Compound	Symmetry	System	Method	Remark	Result
cubic gallium monoarsenide	-	Te_As–Va_Ga pair, charge 0, spin 1, about C3v symmetry, nucleus: Ga with 4 As at 2.45 to 2.46 Å, 4.85 Å from the atom with the most spin, mean of 3 alike	PBEsol on HSE06 geometries	the ground state is unsure; probably depends on the cell's size; the isotropic part lacks core polarization	isotropic ⁶⁹Ga hyperfine coupling a -5.01 MHz; axial ⁶⁹Ga hyperfine coupling b (A∥ = a + 2b) 0.24 MHz
bare Rh(111)	-	ordered monolayer of the thiol C6H6S (R-SH → RS* + ½ H2, R = phenyl), 4.02 molecules per nm², 2 per cell	optB88-vdW on rev-vdW-DF2 geometries	not checked against measurements; a ring has leant over, and binds through its carbons	reaction energy per molecule (from the uncoated surface and the gas, negative if favourable) -2.12 eV
first intermediate in the aqueous cleavage of the Si-C bond of SiF3-CH2Si(OH)3 (a cluster model of SiC or SiCO) by F⁻	-	3 further explicit waters, etchant at 1 mol/L, associative path; at this point: adduct	B3LYP-D4/C-PCM	-	Si-C distance (bond to the leaving group) 1.875 Å; Si-O distance (new bond) 1.691 Å; angle between the new bond and the bond to the leaving group 126 degrees
4H-carborundum	-	Sc_Si–Va_C pair, 4H polytype, charge -2, spin 1/2, on the hexagonal site of C and the quasi-cubic site of Si, about Cs symmetry, nucleus: Si with 3 C at 1.91 to 1.92 Å, 2.67 Å from the atom with the most spin	DD-PBE0 on HSE06 geometries	the isotropic part lacks core polarization	isotropic ²⁹Si hyperfine coupling a 24.2 MHz; axial ²⁹Si hyperfine coupling b (A∥ = a + 2b) 0.93 MHz
bond-breaking step HCOOH* → CHOH* + oxygen adatom on molybdenum (321) with a preadsorbed (CH3)3CN density of 3.0 nm⁻²	-	cell cross-section 1.67 nm^2	harmonic transition-state theory on RPBE//rev-vdW-DF2	the layer rearranges into a lower form than its reference; the layer has a lower arrangement that the search missed; counts from the reactant's rearranged layer; the search may have missed a lower arrangement of the layer	log10 of the forward rate constant in s⁻¹ (200 °C) 5.8; log10 of the forward rate constant in s⁻¹ (300 °C) 7.1; log10 of the forward rate constant in s⁻¹ (400 °C) 8.1; log10 of the backward rate constant in s⁻¹ (300 °C, per site at unit coverages) -4.9
bare (10-10) face of GaN	-	C atom (bonded to 3 H and In; C-In 2.24 Å; one of 2 alike) of intact adsorbed InMe3, coverage 1.01 × 10¹⁴ cm⁻²	HSE06 ΔSCF on r2SCAN+rVV10 geometries	its lab check passed, but had no case like this; at best metastable, as a reacted form is lower	core-level C 1s binding energy (from the vacuum level of the adsorbate-free surface, calibrated to one measured line) 288.17 eV
zinc-blende InAs	F-43m	Mo on In's site, charge +1, 2 unpaired electrons	DFT-PBEsol	-	distance from Mo to As (the 4 nearest As) 2.46 Å
the aqueous cleavage of the Sn-O bond of Sn(OH)3-OSn(OH)2CH3 (a cluster model of a tin-oxo resist) by H3PO4	-	3 further explicit waters, etchant at 1 mol/L, an alternative to the lowest path found, a path on which the metal first binds the new group	ωB97M-V/C-PCM//B3LYP-D4	this method missed its lab check; rough, as a constrained structure stands in for a saddle; the metal has fewer neighbors than in many solids, so may react far more easily than its film; the metal may hold too few waters; ωB97M-V's barriers on metals are below measured ones; forms with a further bridge, which can be much lower, were left out	Gibbs energy barrier at 25 °C (largest rise from the reactants or any minimum reached first) 51.1 kJ/mol
SiH(CH3)3 + HBr → SiBr(CH3)3 + H2 (gas-phase protonolysis)	-	-	transition-state theory with Eckart tunneling on ωB97M-V//ωB97X-D3(BJ)	this method missed its lab check on rates	log10 of the rate constant in cm³ molecule⁻¹ s⁻¹ (100 °C, high-pressure limit) -29.8; log10 of the rate constant in cm³ molecule⁻¹ s⁻¹ (200 °C, high-pressure limit) -26.2; log10 of the rate constant in cm³ molecule⁻¹ s⁻¹ (300 °C, high-pressure limit) -23.8; log10 of the rate constant in cm³ molecule⁻¹ s⁻¹ (400 °C, high-pressure limit) -22.1
hafnium zirconate	Pc	La_Zr–Va_O pair, on the O sublattice with 1 Hf and 2 Zr neighbours, average bond length 2.11 Å, total magnetization 1 μB for q = +2 and 0 μB for q = +1	DFT-r2SCAN	one charge would lose its carrier to a band; such energies were too low in their lab check	vertical emission energy if radiative (electron capture at charge +2) 3.55 eV
AlSb:C (F-43m, N_C = 5.4×10²⁰ cm⁻³, 3.12% of Sb sites)	-	periodic impurity array (q = 0), undoped r2SCAN+rVV10 latt. params., w/o SOC	TASK on r2SCAN geometries	the same calculation in HSE06 missed its lab check	calculated change in the band gap (undoped host with as many holes in jellium) 0.019 eV; optical effective mass (undoped host with as many holes in jellium) 0.410 m_e; unscreened plasma energy (undoped host with as many holes in jellium) 1.34 eV
amorphous In-Zn oxide (In:Zn = 1:3)	-	O atom (bonded to 3 In and 1 Zn at 2.10 to 2.20 Å), defect-free, quenched sample 6	HSE06 on r2SCAN geometries	such values missed their lab check; a learned potential made the glass	quadrupole coupling C_Q of ¹⁷O 2.38 MHz
a 6-atom Fe cluster on Cu(100)	-	lowest heaped or upright form	r2SCAN+rVV10	-	shortest Fe-Fe distance within the cluster 2.32 Å; shortest distance to a surface Cu atom 2.36 Å; net Bader charge on the cluster 1.01 e; net Hirshfeld spin moment on the cluster 18.8 μB; adhesion energy against the free cluster frozen in this shape (positive if bound) 10.69 eV
reaction Mo((CH3)3CN)2(N(CH3)2)2(g) + 2 SiH3Cl(g) → MoSi2(s) + 2 (CH3)3CNH2(g) + 2 CH3NCH2(g) + H2(g) + 2 HCl(g)	-	-	ωB97M-V with measured sublimation enthalpies and rev-vdW-DF2's formation energy of the solid	this method missed its lab check	reaction enthalpy at 298 K -0.98 eV
monoclinic gallium sesquioxide	-	Os_Ga defect, charge +1, spin 1, on the Ga site with 6 O at a mean 2.00 Å, about Cs symmetry, nucleus: Ga with 4 O at 1.82 to 1.90 Å, 3.36 Å from the atom with the most spin	DFT-HSE06	the isotropic part lacks core polarization	principal ⁶⁹Ga hyperfine value (smallest in size) 21.2 MHz; principal ⁶⁹Ga hyperfine value (middle in size) 21.3 MHz; principal ⁶⁹Ga hyperfine value (largest in size) 26.7 MHz
reaction of NH3 with Si(OSiH3)3–OH (model compound for SiO2) that cleaves the Si–O linkage in aqueous solution	-	1 M etchant, 3 more waters treated explicitly, associative channel	ωB97M-V/SMD//B3LYP-D4	this method missed its lab check	Gibbs energy of the reactant complex relative to the separated reactants (25 °C) 23.8 kJ/mol; Gibbs energy of the second transition state relative to the separated reactants (2 H transfers, 25 °C) 134.6 kJ/mol; Gibbs energy of the second intermediate relative to the separated reactants (adduct, 25 °C) 133.1 kJ/mol; Gibbs energy of the third transition state relative to the separated reactants (H transfer, 25 °C) 134.4 kJ/mol
zircon-type hafnium(IV) silicate	-	N_O–Si_Hf pair, charge 0, Cs symmetry, local vibrational mode: the 2nd highest of 3, mostly of atoms other than the defect's Si and N, in a phonon gap	RPBE at r2SCAN's lattice	its lab check passed, but had no case like this; may depend on the cell's size and k-points	harmonic wavenumber 800 cm-1
one F atom replacing one O atom in amorphous In-Ga-Zn oxide (In:Ga:Zn atomic ratio 1:1:2)	-	where the removed O had bonds to In (2.04 and 2.17 Å) and Zn (2.07 and 2.10 Å)	HISS	a learned potential made the glass; not checked against measurements; one site in one model; one of its charges may have a lower form	transition level below conduction band (+1/-1) -0.06 eV
H-terminated Si(100)-(2×1) with one H per dimer atom	-	reaction Si-H* + Ga(NMe2)3 → Si-Ga(NMe2)2* + HNMe2 (ligand exchange on a hydrogen-ended surface), slab area 1.18 nm² per cell	rev-vdW-DF2//r2SCAN+rVV10	not checked against measurements	activation barrier (from the adsorbed state) 0.60 eV; transition-state energy (relative to the separated reactants) -0.08 eV; reverse barrier (from the adsorbed products) 1.54 eV; overall barrier (largest rise from any state to a later one, desorption included) 0.87 eV
Si0.5Ge0.5(100)-(2×1) slab whose dimer atoms each carry one H	-	C atom (in C4H10AlO; bonded to 3 H and C; one of 2 alike) of the adsorbed product of the step Si-H* + AlMe2(OiPr) → Si-AlMe(OiPr)* + CH4, coverage 0.82 × 10¹⁴ cm⁻²	r2SCAN ΔSCF on r2SCAN+rVV10 geometries	not checked against measurements; one random arrangement of the alloy; the product may have lower forms	core-level C 1s binding-energy shift (relative to C bonded to 3 H and C in gaseous AlMe2(OiPr)) -1.02 eV; initial-state part of the C 1s shift (relative to C bonded to 3 H and C in gaseous AlMe2(OiPr)) 0.17 eV; final-state (screening) part of the C 1s shift (relative to C bonded to 3 H and C in gaseous AlMe2(OiPr)) -1.19 eV
indium gallium zinc oxide	P2/m	N_O–Va_Zn pair, cations ordered, O site, first shell of 2 Ga + 2 Zn with mean distance 1.99 Å, m_tot = 1 μB at q = +2 and 2 μB at q = +1, metastable (not lowest-energy) state at q = +2	r2SCAN + one-dimensional multiphonon theory with HSE06 coupling	the same atoms are lower as another defect; other routes probably dominate; such values missed their lab check badly, and real capture can be far faster	direct multiphonon capture cross-section at 300 K (electron capture at charge +2) 1e-15 cm²
ligand-exchange pathway from TaH3(CH3O)2 + AlH3 to TaH4(CH3O) + AlH2(CH3O) in the gas phase	-	-	r2SCAN-D4//ωB97X-D3(BJ)	not checked against measurements	reaction enthalpy at 298 K 70.3 kJ/mol
reaction Ir(EtCp)(chd)* → Ir(cyclo[C(CHCH3)CHCHCHCH])(chd)* + H* on Ir(111) precovered with 5.6 NH per nm²	-	1.61 nm² cell, chd: 1,3-cyclohexadiene	harmonic transition-state theory on rev-vdW-DF2	this method missed its lab check on clean surfaces' barriers; the barrier may be too high, as the path starts above the reactants' lowest state; counts from the reactant's rearranged layer; the top may be too high, as its layer is in a higher form than the reactant's; the search may have missed a lower arrangement of the layer; may be too fast, as any rise to the separated fragments isn't counted	log10 of the reaction probability per collision from the gas (300 °C, if the layer doesn't block it) -9.7
Al2O3(0001) (α phase, bare surface)	-	reaction Al(SCH3)3* + 3 H* (on O) → Al vacancy holding 3 H + Al(SCH3)3(g) at a top Al atom (originally bonded to 3 O), 1.37 nm^2 surface supercell	ωB97M-V//r2SCAN+rVV10	not checked against measurements	desorption energy of the etch product 6.61 eV